A neutral missing N atom (site 2 of 4) in Nb2TaN3 (space group #44) (24-site supercell, all Δμ = 0 relative to the elemental phases) was studied in SevenNet-l3i5 (machine-learned potential), where its formation energy equals 3.79 eV.

A neutral Pd-on-Zn antisite defect (next to 1 Pd, 9 Zn and 2 Zr) in Zn11PdZr (space group #2) (26-site supercell, all Δμ = 0 relative to the elemental phases) was studied in r2SCAN, where its formation energy equals -0.67 eV.

Within optPBE-vdW, a neutral missing N atom (site 2 of 2) in Ti5ScN6 (space group #12) (36-site supercell, all Δμ = 0 relative to the elemental phases) (remark: doubtful: it includes the strain energy of another functional's geometry) is found to have a formation energy of 3.08 eV.

Within PBEsol, a neutral La-on-Au antisite defect in AuLa2Ge (space group #123) (32-site supercell, all Δμ = 0 relative to the elemental phases) is found to have a formation energy of 1.98 eV.

The neutral B interstitial in Ir4Y2GeSi3 (space group #115) (30-site supercell, all Δμ = 0 relative to the elemental phases) was studied in optB88-vdW (remark: doubtful: it includes the strain energy of another functional's geometry), where its formation energy equals 1.37 eV.

A neutral Ge-on-In antisite defect in In2ZnGeO6 (space group #12) (40-site supercell, all Δμ = 0 relative to the elemental phases) was studied in PET-OMAD-S (machine-learned potential), where its formation energy equals 0.68 eV.

A neutral Ni-on-Mg antisite defect (next to 10 Mg, 1 Ni and 1 Sn) in SnNiMg14 (space group #187) (32-site supercell, all Δμ = 0 relative to the elemental phases) was studied in AM05 (remark: doubtful: it includes the strain energy of another functional's geometry), where its formation energy equals 0.43 eV.

A neutral In vacancy in Li2InAlSe4 (space group I-42m) (40-atom cell, from the pure elements) was studied in r2SCAN, where its formation energy equals 4.88 eV.

Within LDA, a neutral Sc-on-In antisite defect in InCo2Sc (space group #123) (32-site supercell, all Δμ = 0 relative to the elemental phases) (remark: doubtful: it includes the strain energy of another functional's geometry) is found to have a formation energy of -0.47 eV.

Within MS0, a neutral native B interstitial in Pd6La2B (space group #164) (27-site supercell, all Δμ = 0 relative to the elemental phases) (remark: doubtful: it includes the strain energy of another functional's geometry) is found to have a formation energy of 1.25 eV.

Within HSE06, the neutral H interstitial in ordered AlAs0.75Sb0.25 (space group #24) (32-site supercell, all Δμ = 0 relative to the elemental phases) (remark: doubtful: it includes the strain energy of another functional's geometry) is found to have a formation energy of 2.21 eV.

A neutral As vacancy (site 4 of 5) in GaAl5As5Sb (space group Pm) (48-atom cell, from the pure elements) was studied in PBEsol, where its formation energy equals 3.95 eV.

A neutral As-on-P antisite defect (site 2 of 2) in Ga6P4SbAs (space group #21) (48-site supercell, all Δμ = 0 relative to the elemental phases) was studied in OFR2 (remark: doubtful: it includes the strain energy of another functional's geometry), where its formation energy equals 0.05 eV.

A neutral missing Se atom (site 2 of 3) in ordered HfSe1.5Te0.5 (space group #12) (24-site supercell, all Δμ = 0 relative to the elemental phases) was studied in r2SCAN+D3(BJ), where its formation energy equals 4.46 eV.

A neutral missing Ca atom in Ga2Cu4LaCa2 (space group #12) (27-site supercell, all Δμ = 0 relative to the elemental phases) was studied in PBEsol, where its formation energy equals 2.27 eV.

Within MS0, a neutral O vacancy (next to 1 Ge and 2 Hf) in Hf2TiGeO8 (space group P2/m) (24-atom cell, from the pure elements) (remark: doubtful: it includes the strain energy of another functional's geometry) is found to have a formation energy of 5.43 eV.